Simulation summary

crystal; space group; method; result
MgAu₂F₈; #12; r²SCAN+rVV10 shifted to the HSE06 gap; "long-wavelength refractive index 1.68; ε_inf 2.82; refractive index at 589 nm 1.71; Δn (long-wavelength limit) 0.265; birefringence value (Δn) at λ = 589 nm 0.289; V-number 34"
PbCo₂Cl₆; #12; r²SCAN+U+rVV10 shifted to the HSE06 gap; "long-wavelength refractive index 1.86; ε_inf 3.46; refractive index at 589 nm 1.91; Δn (long-wavelength limit) 0.035; birefringence value (Δn) at λ = 589 nm 0.040; V-number 23"
Sr₄As₂Te; #227; r²SCAN+rVV10 shifted to the HSE06 gap; "long-wavelength refractive index 2.28; ε_inf 5.21; refractive index at 589 nm 2.55; photon energy hν at the 1 per micron onset of direct absorption 2.66 eV; computed absorption onset energy minus bandgap 0.79 eV; photon energy hν at the 10 per micron onset of direct absorption 2.90 eV"
Cs₃LaEr₂Se₆; #12; r²SCAN+rVV10 shifted to the HSE06 gap; "long-wavelength refractive index 2.27; ε_inf 5.13; refractive index at 589 nm 2.41; Δn (long-wavelength limit) 0.072; birefringence value (Δn) at λ = 589 nm 0.100; V-number 11"
Fr₃La(PO₄)₂; #164; r²SCAN shifted to the HSE06 gap; "long-wavelength refractive index 1.72; ε_inf 2.95; refractive index at 589 nm 1.74; Δn (long-wavelength limit) 0.026; birefringence value (Δn) at λ = 589 nm 0.028; V-number 56"
CsTl₂NbS₄; #121; r²SCAN+rVV10 shifted to the HSE06 gap; "long-wavelength refractive index 2.41; ε_inf 5.80; refractive index at 589 nm 2.59; Δn (long-wavelength limit) 0.217; birefringence value (Δn) at λ = 589 nm 0.280; V-number 9.8"
RbMnPuSe₃; #11; r²SCAN+rVV10 shifted to the HSE06 gap; "long-wavelength refractive index 2.21; ε_inf 4.90; refractive index at 589 nm 2.36; Δn (long-wavelength limit) 0.249; birefringence value (Δn) at λ = 589 nm 0.354; photon energy hν at the 1 per micron onset of direct absorption 2.49 eV"
K2Cr2GeS6; C2/m; r²SCAN shifted to the HSE06 gap; "long-wavelength refractive index 2.51; ε_inf 6.28; refractive index at 589 nm 2.78; Δn (long-wavelength limit) 0.340; birefringence value (Δn) at λ = 589 nm 0.559; photon energy hν at the 1 per micron onset of direct absorption 2.42 eV"